Compound	Symmetry	Case	Method	Remark	Result
CaTi2IrO8	Cmmm, #65	neutral O self-interstitial (O_i), periodic cell with 24 atoms	HSE06	-	density of states within about 0.4 eV of the Fermi energy 0.286 states/eV per atom
inverse Heusler Mn2CoGa	F-43m, #216	-	N12	doubtful	density of states within about 0.4 eV of the Fermi energy 0.600 states/eV per atom; spin polarization near the Fermi level 57.68 %; maximum local spin moment 2.396 μB
Nb2AlC MAX phase	P6_3/mmc, #194	-	mBEEF	-	density of states within about 0.4 eV of the Fermi energy 0.349 states/eV per atom
Sr2Ir4InGe3	C222, #21	Si replacing Ge (SiGe) (4-fold site), substituted fraction x = 1/9	LDA	-	density of states within about 0.4 eV of the Fermi energy 0.443 states/eV per atom
NpNi2	C2/m, #12	-	PBEsol	-	density of states within about 0.4 eV of the Fermi energy 1.954 states/eV per atom; maximum local spin moment 2.958 μB
Ta4CuGa	P4/mcc	W substituting for Ta, 1 in 16	r2SCAN+SOC	-	density of states within about 0.4 eV of the Fermi energy 0.699 states/eV per atom
TiTaW2	F-43m, #216	neutral W vacancy (VW) (next to 4 Ti and 4 W), periodic cell with 32 atoms	PBEsol	-	density of states within about 0.4 eV of the Fermi energy 1.109 states/eV per atom
CaScCu2Ga2	P-3m1, #164	neutral Ca vacancy (VCa), periodic cell with 36 atoms	HISS	-	density of states within about 0.4 eV of the Fermi energy 0.379 states/eV per atom
WC-type RuB	-	-	r2SCAN+D3(BJ)	-	density of states within about 0.4 eV of the Fermi energy 0.279 states/eV per atom
Ni2AlO4	I4_1/amd, #141	Sn replacing Al (SnAl), substituted fraction x = 1/4	WC	-	density of states within about 0.4 eV of the Fermi energy 0.629 states/eV per atom; spin polarization near the Fermi level 33.40 %; net magnetic moment of the simulation cell (spin only) 13.17 μB; maximum local spin moment 1.326 μB
NbMo3S6Se2	Pm, #6	Sb replacing Se (SbSe) (next to 1 Mo and 2 Nb), substituted fraction x = 1/4	r2SCAN	-	density of states within about 0.4 eV of the Fermi energy 0.229 states/eV per atom
FeCo7Pt8	C2/m, #12	-	PBEsol	-	density of states within about 0.4 eV of the Fermi energy 1.124 states/eV per atom; spin polarization near the Fermi level -52.74 %; maximum local spin moment 2.970 μB